{"formula": "Cr5Al4Si", "sg": "P4/mmm", "xc": "PBEsol", "v_t (polycrystal) [km s⁻¹]": 4.241, "Debye temperature from elastic constants [K]": 594.4}
{"formula": "CdAu2Ag6Zn3", "sg": "C2/m", "xc": "PET-OMat-S (machine-learned potential)", "v_t (polycrystal) [km s⁻¹]": 1.401, "Debye temperature from elastic constants [K]": 182.2}
{"formula": "AgLuS₃Sr", "sg": "Cmcm, #63", "xc": "PBEsol", "v_t (polycrystal) [km s⁻¹]": 1.996, "Debye temperature from elastic constants [K]": 239.5}
{"formula": "AuCu₂In₃Ni₃Pd₃", "sg": "P-1, #2", "xc": "PBEsol", "v_t (polycrystal) [km s⁻¹]": 2.353, "Debye temperature from elastic constants [K]": 323.1}
{"formula": "CsH₄K₃O₄", "sg": "P1, #1", "xc": "r2SCAN", "v_t (polycrystal) [km s⁻¹]": 1.953, "Debye temperature from elastic constants [K]": 262.4}
{"formula": "Ga₃GdO₆", "sg": "R3, #146", "xc": "MACE-MPA-0 (machine-learned potential)", "v_t (polycrystal) [km s⁻¹]": 2.943, "Debye temperature from elastic constants [K]": 440.1}
{"formula": "Br₃CaIK₂", "sg": "Cm, #8", "xc": "PBEsol", "v_t (polycrystal) [km s⁻¹]": 1.616, "Debye temperature from elastic constants [K]": 165.2}
{"formula": "Ag₂CrInO₄", "sg": "C2/m, #12", "xc": "r2SCAN", "remark": "not the ground state", "v_t (polycrystal) [km s⁻¹]": 2.328, "Debye temperature from elastic constants [K]": 330.0}